Calculated properties

EuMnSbF in P4/nmm, #129 by PBEsol+U => static ε_r 16.4
TmMnO3 (thulium manganite) in Pnma, #62 by r2SCAN+U and HSE06 => static ε_r 17.3
SrZrSi2O7 in P21/c, #14 by r2SCAN => static ε_r 10.6
SeS2 (selenium disulphide) in C2, #5 by r2SCAN and r2SCAN+rVV10 => static ε_r 6.8